Simulation summary

Within HSE06 ΔSCF, a Si atom (bonded to 1 O at 1.64 Å and 3 Si at 2.35 to 2.38 Å; bonded to the added O; 1.1 Å into the Si from the interface) at an N dangling bond (backed by two Si) with O in place of the N (charge 0; 0.1 Å into the amorphous SiO2 from the interface) in a stack of nitrided SiO2 on Si(110) (remark: atoms' shifts narrowly missed their lab check; one small model of the interface; the frozen core made Si's shifts 12% too large in test molecules) is found to have a core-level Si 2p binding-energy shift (relative to the mean line inside the Si without the defect) of 0.75 eV.